Simulation summary

At the DFT (r2SCAN) level, CuTiO3 in P-1 shows a net magnetic moment μ of 0.0 Bohr magnetons per atom.

According to r2SCAN+rVV10, SnNaN in P6_3mc has a net magnetic moment μ of 0.0 Bohr magnetons per atom.

According to optB86b-vdW, Ge5Si3S16 in P1 has a net magnetic moment μ of 0.0 Bohr magnetons per atom.

According to DFT (r2SCAN), thortveitite (Sc2Si2O7) has a net magnetic moment μ of 0.0 Bohr magnetons per atom.

At the DFT (r2SCAN) level, Ti2NbWC4 in I-4m2 shows a net magnetic moment μ of 0.0 Bohr magnetons per atom.

According to rev-vdW-DF2, SbAs7Cl20 in P1 has a net magnetic moment μ of 0.0 Bohr magnetons per atom.

According to r2SCAN+U, GaCs3O3 in C2/m has a net magnetic moment μ of 0.0 Bohr magnetons per atom.

At the DFT (r2SCAN) level, Cd4Nb in I4/mmm shows a net magnetic moment μ of 0.0 Bohr magnetons per atom.

According to DFT (r2SCAN), Be2Si2C3 in I-4m2 has a net magnetic moment μ of 0.0 Bohr magnetons per atom.

At the DFT (r2SCAN) level, VInO4 in I4_1/amd shows a net magnetic moment μ of 0.0 Bohr magnetons per atom.

According to DFT (r2SCAN), LaGeAsO6 in P312 has a net magnetic moment μ of 0.0 Bohr magnetons per atom.

According to DFT (r2SCAN), In3Zn2 in I-43d has a net magnetic moment μ of 0.0 Bohr magnetons per atom.

According to DFT (r2SCAN), Ba2TiTaO6 in Fm-3m (remark: the magnetic order is undecided) has a net magnetic moment μ of 0.0 Bohr magnetons per atom.

At the DFT (r2SCAN) level, Au5Ag3S4 in R-3m shows a net magnetic moment μ of 0.0 Bohr magnetons per atom.

At the r2SCAN+rVV10 level, Cs3AsTe3 in P2_1/m shows a net magnetic moment μ of 0.0 Bohr magnetons per atom.

According to r2SCAN+rVV10, Bi2Ac4O3 in P4_2/nnm (remark: the magnetic order is undecided) has a net magnetic moment μ of 0.1 Bohr magnetons per atom.

According to r2SCAN+rVV10, InSi2P in Pnnm has a net magnetic moment μ of 0.0 Bohr magnetons per atom.

According to DFT (r2SCAN), Zn3AgMg6 in P6_3mc has a net magnetic moment μ of 0.0 Bohr magnetons per atom.

According to r2SCAN+rVV10, Te3Se3 in R-3 has a net magnetic moment μ of 0.0 Bohr magnetons per atom.

According to hybrid DFT (HSE06), Th2CaO5 in P2_1/c has a net magnetic moment μ of 0.0 Bohr magnetons per atom.

According to DFT (r2SCAN), Ga4Tl2Te9 in P4/m has a net magnetic moment μ of 0.0 Bohr magnetons per atom.

According to r2SCAN+U, BaCuF4 in I4/mcm (remark: the magnetic order is undecided) has a net magnetic moment μ of 0.0 Bohr magnetons per atom.

According to DFT (r2SCAN), Sn3Mn4Ca4Sb in P4mm has a net magnetic moment μ of 0.0 Bohr magnetons per atom.

According to DFT (PBEsol), Y6Sr2SbSe7 in Fm-3m has a net magnetic moment μ of 0.0 Bohr magnetons per atom.

At the r2SCAN+rVV10 level, AgBa8P5 in P2_1/m shows a net magnetic moment μ of 0.0 Bohr magnetons per atom.

According to DFT (r2SCAN), BeScB4 in Cmmm has a net magnetic moment μ of 0.0 Bohr magnetons per atom.

According to r2SCAN+rVV10, In4Ga in I4/m has a net magnetic moment μ of 0.0 Bohr magnetons per atom.

According to DFT (r2SCAN), AgHfMgB3 in P-3m1 has a net magnetic moment μ of 0.0 Bohr magnetons per atom.

At the hybrid DFT (HSE06) level, BeZnTe2 in Pna2_1 shows a net magnetic moment μ of 0.0 Bohr magnetons per atom.

According to r2SCAN+rVV10, BiCs3Se3 in P2_13 has a net magnetic moment μ of 0.0 Bohr magnetons per atom.

At the DFT (r2SCAN) level, Au4Pt2Ge in I4/mmm shows a net magnetic moment μ of 0.0 Bohr magnetons per atom.

According to DFT (r2SCAN), AcH2 in Fm-3m has a net magnetic moment μ of 0.0 Bohr magnetons per atom.